1. the gas-phase reaction WOCl4 → WOCl3 + Cl: a collision-limit estimate on ωB97M(2)//PBE0-D3(BJ) with Lindemann falloff (remark: not checked against measurements) lg(k_upper / s⁻¹) at 300 °C, 100 Pa of N2 -8.5
2. gas-phase reaction NbCl4 → NbCl3 + Cl: a collision-limit estimate on PBE0-D3(BJ) with Lindemann falloff (remark: not checked against measurements) lg(k_upper / s⁻¹) at 300 °C, 100 Pa of N2 -19.9
3. gas-phase reaction NbH3Cp2 → NbH3Cp + Cp: a collision-limit estimate on PBE0-D3(BJ) with Lindemann falloff (remark: not checked against measurements) lg(k_upper / s⁻¹) at 300 °C, 100 Pa of N2 -20.0
4. the gas-phase reaction CH3CHO → CH3 + HCO: a collision-limit estimate on ωB97M(2)//PBE0-D3(BJ) with Lindemann falloff (remark: not checked against measurements) lg(k_upper / s⁻¹) at 300 °C, 100 Pa of N2 -16.1
5. the gas-phase reaction CH3CH(CH3)NC(CH3)NC(CH3)CH3 → CH3CHNC(CH3)NC(CH3)CH3 + CH3: a collision-limit estimate on PBE0-D3(BJ) with Lindemann falloff (remark: not checked against measurements) lg(k_upper / s⁻¹) at 300 °C, 100 Pa of N2 -7.4
6. gas-phase reaction AlH2(dmap) → AlH(dmap) + H, dmap: 1-dimethylamino-2-propoxide: a collision-limit estimate on ωB97M(2)//PBE0-D3(BJ) with Lindemann falloff (remark: not checked against measurements) lg(k_upper / s⁻¹) at 300 °C, 100 Pa of N2 -17.3
7. gas-phase reaction SiH3CH3 → SiH2CH3 + H: a collision-limit estimate on PBE0-D3(BJ) with Lindemann falloff (remark: not checked against measurements) lg(k_upper / s⁻¹) at 300 °C, 100 Pa of N2 -16.3
8. the gas-phase reaction Co(CH2CHCH2)(CO)3 → Co(CH2CHCH2)(CO)2 + CO: a collision-limit estimate on PBE0-D3(BJ) with Lindemann falloff (remark: not checked against measurements) lg(k_upper / s⁻¹) at 300 °C, 100 Pa of N2 5.8
9. gas-phase reaction Al(CH3CH(CH2)CH3)2Cp → Al(CH3CH(CH2)CH3)Cp + CH3CH(CH2)CH3: a collision-limit estimate on ωB97M-V//PBE0-D3(BJ) with Lindemann falloff (remark: not checked against measurements) lg(k_upper / s⁻¹) at 300 °C, 100 Pa of N2 -8.5
10. the gas-phase reaction Hdmpd → CH3C(CH3)CHCCH2 + CH3, Hdmpd: 2,4-dimethyl-1,3-pentadiene, dmpd: 2,4-dimethylpentadienyl: a collision-limit estimate on ωB97M(2)//PBE0-D3(BJ) with Lindemann falloff (remark: not checked against measurements) lg(k_upper / s⁻¹) at 300 °C, 100 Pa of N2 -14.6
11. gas-phase reaction CH3CH(CH3)NH2 → CH3CHNH2 + CH3: a collision-limit estimate on ωB97M(2)//PBE0-D3(BJ) with Lindemann falloff (remark: not checked against measurements) lg(k_upper / s⁻¹) at 300 °C, 100 Pa of N2 -12.5
12. gas-phase reaction MoCp2Cl2 → MoCpCl2 + Cp: a collision-limit estimate on r²SCAN-D4//PBE0-D3(BJ) with Lindemann falloff (remark: not checked against measurements; the products need a change of spin) lg(k_upper / s⁻¹) at 300 °C, 100 Pa of N2 1.2
13. gas-phase reaction cyclo[C(CH2CH3)(SiI3)CHCHCHCH] → cyclo[C(CH2CH3)(SiI2)CHCHCHCH] + I: a collision-limit estimate on r²SCAN-D4//PBE0-D3(BJ) with Lindemann falloff (remark: not checked against measurements) lg(k_upper / s⁻¹) at 300 °C, 100 Pa of N2 -7.1
14. gas-phase reaction Co(iPr-amd)2 → Co(CH3CH(CH3)NC(CH3)NCHCH3)(iPr-amd) + CH3, iPr-amd: N,N'-diisopropylacetamidinate: a collision-limit estimate on ωB97M-V//PBE0-D3(BJ) with Lindemann falloff (remark: not checked against measurements; spin-contaminated; a ground state's spin is unsure) lg(k_upper / s⁻¹) at 300 °C, 100 Pa of N2 -10.1
15. the gas-phase reaction NO → N + O: a collision-limit estimate on ωB97M-V//PBE0-D3(BJ) with Lindemann falloff (remark: not checked against measurements; unsure, as CCSD(T) disagrees) lg(k_upper / s⁻¹) at 300 °C, 100 Pa of N2 -50.8
16. gas-phase reaction CH2CCH2 → CH2CCH + H: a collision-limit estimate on CCSD(T)//PBE0-D3(BJ) with Lindemann falloff (remark: not checked against measurements) lg(k_upper / s⁻¹) at 300 °C, 100 Pa of N2 -18.0